DFT results

TaV6Mo2 (C2/m) / r²SCAN / magnetic moment at the Mo site: -0.06 μB